When gaseous SiF3(OPh) (name: trifluoro(phenoxy)silane) is calculated with binary-encounter-Bethe (BEB) theory on Hartree-Fock orbitals with an ωB97M-V threshold (remark: not checked against measurements), the total electron-impact ionization cross section Q_ion(70 eV) is 16.8 Å², the total electron-impact ionization cross section Q_ion(100 eV) is 17.1 Å², the total electron-impact ionization cross section Q_ion(200 eV) is 14.5 Å², the total electron-impact ionization cross section Q_ion(500 eV) is 9.01 Å² and the total electron-impact ionization cross section Q_ion(1000 eV) is 5.60 Å².
We ran ωB97M-V//PBE0-D3(BJ) on the gas-phase reaction Hf(NHEt)(NMe2)3 → Hf(NH2)(NMe2)3 + C2H4 (remark: not checked against measurements) and found that its enthalpy of activation at 298 K (one step) is 275.2 kJ/mol, its one-step activation free energy at 298 K and 1 bar is 277 kJ/mol, its one-step activation free energy at 500 K and 1 bar is 278 kJ/mol and its one-step activation free energy at 700 K and 1 bar is 278 kJ/mol.
We ran r²SCAN+rVV10 on O-precovered Ru(0001) (θ_O = 0.25 ML, hcp hollows, 2×2) with F adsorbed at 4.0 atoms/nm² (in-plane supercell area: 1.01 nm2) and found that its average Bader charge, before surface modification, on surface Ru atoms that receive 1 added F is -0.01 e, its mean net atomic charge (Bader) after modification, surface Ru with 1 added F neighbors is 0.37 e, its mean d(Ru–Ru) of intact back bonds, pre-modification, surface Ru receiving 1 added F is 2.650 Å and its mean Ru–Ru back-bond length after modification, intact back bonds of surface Ru bonded to 1 added F is 2.656 Å.
We ran optB88-vdW//r²SCAN+rVV10 on the reaction HfCp(NMe2)3 → Hf(C5H5)(NMe2)2* + NMe2* (HfCp(NMe2)3 = (cyclopentadienyl)tris(dimethylamido)hafnium) at a full inhibitor layer of butylamine (bound by BuNH2 → C4H10N* + ½ H2; 6.1 per nm²), less one molecule per cell, on Cu (111), bare (1.48 nm² periodic slab model) (remark: not checked against measurements; a surface atom is drawn up, over an unknown barrier; from a constrained structure, not a true saddle; its electronic state is in doubt) and found that its ΔE‡ relative to the separated reactants is 3.55 eV, its reaction barrier from the adsorbed state is 4.33 eV and its shift of the transition-state energy by the inhibitor, inhibited less uninhibited surface, each at its best site is 3.95 eV.
We ran PBEsol on interstitial B at the metastable form of the coincidence interface of Si-terminated NiSi2(111) with O-terminated α-quartz SiO2(0001) (one solute atom per 0.88 nm², matched at 7:4 surface cells, rotated by 19.1°, SiO2 strained by 2.4% and 2.4%) (remark: the same calculation in r2SCAN missed its lab check; an idealized interface, with no sites tried inside the SiO2; the partner has distorted; the clean interface may be only metastable; the conductor would break within itself first; the fracture surfaces are metastable; the bare oxygen-rich face may have a lower form) and found that its effect of solute on work of separation, per solute atom, Rice-Wang (positive = cohesion-enhancing, negative = embrittling), NiSi₂-side fracture surface carrying the solute is -0.01 eV.
When gaseous VOCl2⁻ (triplet, anion of: dichlorooxovanadium) is calculated with ωB97X-D3(BJ), the zero-point energy EZP is 0.136 eV.
When Ti on Hf's site next to a vacancy of O in monoclinic HfO2 [P21/c] (charge -1, spin 1/2, on the O site with 3 Hf at a mean 2.08 Å, about C1 symmetry, nucleus: Hf with 7 O at 2.05 to 2.24 Å, 3.55 Å from the atom with the most spin) is calculated with HSE06 (remark: hardly checked against measurements for such a metal; the isotropic part lacks core polarization), the Hf-177 isotropic HFCC is 7.04 MHz and the dipolar ¹⁷⁷Hf hyperfine coupling constant T (A∥ = a_iso + 2T) is -0.27 MHz.
When an isolated pair of neutral He and Ca atoms (lowest electronic state found, relative to the separate atoms) is calculated with scalar-relativistic r²SCAN (remark: not checked against measurements), the E_int at R = 0.05 Å is 8186.0 eV, the E_int at R = 0.07 Å is 5227.6 eV, the E_int at R = 0.1 Å is 3120.0 eV, the E_int at R = 0.125 Å is 2209.2 eV, the E_int at R = 0.15 Å is 1648.7 eV and the E_int at R = 0.2 Å is 1018.6 eV.
We ran r²SCAN+rVV10 on bis(diethylamino)silane adsorbed on amorphous Si₃N₄ with surface densities of 4.3 NH₂ and 4.3 NH per nm² (2.33 nm² periodic slab model) (remark: not checked against measurements; one patch of a glass that a learned potential made; the slab has a lower form) and found that its non-dissociative adsorption energy (negative if bound) is -0.91 eV.
When CH₃CH* on W(110) is calculated with rev-vdW-DF2, the minimum adsorbate–surface C–W distance is 2.16 Å, the minimum adsorbate–surface H–W distance is 2.00 Å, the r_max(C–H), adsorbate-internal bonds is 1.18 Å and the C–C bond length in the adsorbate is 1.51 Å.
We ran ωB97M-V//ωB97X-D3(BJ) on free-electron attachment to vapor-phase SnCl₄(PH₃) releasing one chlorine atom and leaving SnCl₃(PH₃)⁻ as a loosely bound adduct of its fragments (remark: not checked against measurements) and found that its minimum energy thermochemically required for the reaction at 0 K is -0.65 eV.
We ran rev-vdW-DF2 on the band of the symmetric C-H stretch of CH3 bonded to N (2 modes per cell) at the reacting site after the step O-H* + O-Hf(C5H5)(NMe2)2* → (O)2Hf(C5H5)(NMe2)* + HNMe2 (earlier: HfCp(NMe2)3 binds at O-H and loses NMe2 as HNMe2) on amorphous SiO₂ surface model (OH coverage = 4.1 nm⁻²) (slab model with a cell area of 1.5 nm²) (remark: one small patch, and a learned potential made the glass; the product may have lower forms) and found that its mean length of the bonds involved in the stretch is 1.109 Å.
We ran LAK on r²SCAN geometries on an In atom (bonded to 5 O and 1 H; to 5 O without the defect; 2.34 Å from the defect) at an O vacancy holding one H (charge +1; as H on metal; the missing O was bonded to 3 In; nearest metals In at 2.3 Å, In at 2.7 Å, In at 2.8 Å, In at 2.8 Å and In at 3.6 Å) in amorphous In₂O₃ (a-In₂O₃) (remark: such values missed their lab check, which had only other elements; a learned potential made the glass) and found that its C_Q (e²qQ/h) of ¹¹⁵In is 215 MHz.
When a vertical heterostructure of bottom WS₂ (AbA), middle MoS₂ (BcB) and top WS₂ (CbC) monolayers (site order bottom to top, uppercase = anion, coherently strained layers) is calculated with rev-vdW-DF2 (remark: not checked against measurements), the vdW gap d_vdW between layers 1 and 2 from the bottom (atomic plane to atomic plane) is 3.029 Å and the vdW gap d_vdW between layers 2 and 3 from the bottom (atomic plane to atomic plane) is 3.049 Å.
We ran HSE06-D3(BJ)//r²SCAN+rVV10 on the reaction Hf* + 4 F* + 3 SiCl4(g) → Hf vacancy + HfFCl3(g) + 3 SiFCl3(g) at a top Hf atom (originally bonded to 6 F) on non-crystalline HfF₄ (in-plane supercell area: 1.39 nm2) (remark: r2SCAN+rVV10 missed its lab check on which materials etch; one site of one small amorphous model) and found that its energy of the overall reaction per atom removed is 1.79 eV.
We ran r²SCAN on an O atom (bonded to 2 In and 2 Zn; 2.30 Å from the defect) at interstitial H (charge +1; as a hydroxyl; nearest metals Zn at 2.3 Å, Zn at 2.6 Å, Zn at 2.7 Å, In at 2.8 Å and In at 2.8 Å) in a-InGaZnO (In:Ga:Zn = 4:2:3) (remark: such values missed their lab check; a learned potential made the glass) and found that its electric quadrupole coupling constant C_Q of the O-17 nucleus is 3.07 MHz and its quadrupolar asymmetry parameter ηQ is 0.80.